1. an O dangling bond (backed by one Si) with added H near the interface of SiO2 on Si(001) under 1.5% biaxial tension, 5.4 Å into the amorphous SiO2 from interface 1: r2SCAN (remark: one site in one model; shallow levels aren't counted; a lower structure may be missing) q for all E_F within the Si band gap 0.00 e
2. vacuum-separated ZrO2 (101) slab containing 6 cation planes and constructed from the tetragonal structure (space group P42/nmc), indexed on a 3.6 × 3.6 × 5.2 Å cell, 1×2 cell, bare, 2 Y for Zr and 1 O vacancy per 91 Å² cell, dopants in the second cation layer: r2SCAN+rVV10 (remark: not checked against measurements) mean Δ bond vector, doped vs undoped, in cation layer 1 from the dopant-side face 0.37 Å, mean Δ bond vector, doped vs undoped, in cation layer 2 from the dopant-side face 0.22 Å, mean Δ bond vector, doped vs undoped, in cation layer 3 from the dopant-side face 0.09 Å, mean Δ bond vector, doped vs undoped, in cation layer 4 from the dopant-side face 0.04 Å, mean Δ bond vector, doped vs undoped, in cation layer 5 from the dopant-side face 0.02 Å, mean Δ bond vector, doped vs undoped, in cation layer 6 from the dopant-side face 0.02 Å
3. H2 adsorbed on Si-terminated PtSi(011) (b < a < c) precovered with 12.7 Pt nm⁻², A = 1.58 nm²: rev-vdW-DF2 (remark: this method missed its lab check on clean surfaces; the surface itself rearranges; the layer rearranges into a lower form than its reference; it may split as it lands; an adsorbed state may be short-lived; the layer is metastable; it binds differently on the clean surface) shift in adsorption energy vs. the clean surface (positive if weaker) -0.12 eV
4. amorphous indium-gallium oxide (2:1 In:Ga), O atom (neighbours Ga at 1.88 Å (which has 5 O), In at 2.07 Å (5 O), In at 2.22 Å (6 O); 3.53 Å from the defect) at an O vacancy (charge +2; the missing O was bonded to 2 In and 1 Ga; nearest metals Ga at 2.6 Å, In at 2.6 Å, In at 2.8 Å, In at 3.2 Å and In at 3.4 Å): r2SCAN with half a core hole (remark: such values missed their lab check; a learned potential made the glass; includes a lasting rearrangement of the glass) E_onset(with defect) − E_onset(without defect) for the same atom's O K-edge absorption -0.38 eV, ΔE_centroid (O K-edge XAS, relative to the same atom without the defect) -0.12 eV
5. WSi2 (I4/mmm), C(i), C at its preferred site, with 3 Si and 2 W in its coordination shell: r2SCAN C Bader charge -2.51 e, C Bader volume 11.3 Å³
6. monoclinic ZrO2, nearest-neighbor N(O)–N(O) pair, charge +1, spin 1/2, on the O site with 3 Zr at a mean 2.09 Å and the O site with 3 Zr at a mean 2.09 Å, about C1 symmetry, nucleus: N with 1 N at 1.35 Å and 2 Zr at 2.11 to 2.21 Å, part of the defect and with the most spin: HSE06 PAW-sphere p spin population of the atom 0.376 electrons
7. hydroxylated (0001) slab of wurtzite ZnO (bridging OH: 5.6 nm⁻²), surface Zn atom (bonded to 3 O, and to N of the adsorbate; 1.1 Å below the adsorbate-free surface's top heavy atom) beside the adsorbed product of the step O-H* + In(NMe2)3 → O-In(NMe2)2* + HNMe2, at a coverage of 0.92/nm²: r2SCAN ΔSCF on r2SCAN+rVV10 geometries (remark: its lab check passed, but had no case like this; the slab has an unscreened polarization field; the slab's own field lowers the top's lines by roughly 0.2 eV against the substrate's; the product may have lower forms) Zn 2p3/2 CLS in the initial-state approximation, relative to the substrate peak 0.18 eV
8. 4H-SiC (P63mc), Mg on Si's site next to interstitial O, 4H polytype, charge -2, on the Si site with 4 C at 1.88 to 1.89 Å and the C site with 4 Si at 1.88 to 1.90 Å, atom: C with 1 O at 1.42 Å, 2 Si at 1.76 Å and 1 Mg at 2.18 Å, 1.4 Å from the defect: HSE06 ΔSCF on r2SCAN geometries (remark: such values missed their lab check) ΔE_B(C 1s) relative to the same site in the perfect lattice -1.18 eV, C 1s XPS chemical shift vs. the mean of all carbon sites in the defect-free crystal -1.20 eV